First-principles data

r2SCAN+rVV10 predicts that the reaction SbCl3(g) → SbCl2* + Cl* (dissociative adsorption; the two halves go to the two atoms of one dimer) at whichever two nearby dimer atoms give the lowest path (bare Si and bare Si) on clean Si(001)-(2×1) (cell cross-section 2.36 nm² parallel to the surface) has a ZPE(adsorbed state before reaction) − ZPE(separated reactants) of 0.01 eV and a ZPE(product) − ZPE(separated reactants) of 0.05 eV.